DFT results

clean Ru(0001) surface versus an a-SiO2 surface with 4.1 OH groups per nm², initial uptake of bis(cyclopentadienyl)ruthenium after the inhibitor aniline (100 Pa; a layer with a one-molecule gap in each cell wherever it stays), precursor at 10 Pa / transition-state theory on r²SCAN+rVV10 (no better than guessing on published processes) (remark: this method missed its lab check on sticking probabilities; first steps on ideal surfaces, not a film's selectivity; one patch of a glass that a learned potential made; the slab has a lower form; this approach missed its lab check on selectivity; uptake on Ru(0001) may be too high) / log10 of the Ru(0001)/SiO2 uptake rate ratio at 150 °C 18.2 / log10 of the Ru(0001)/SiO2 uptake rate ratio at 250 °C 14.6 / log10 of the Ru(0001)/SiO2 uptake rate ratio at 350 °C 12.2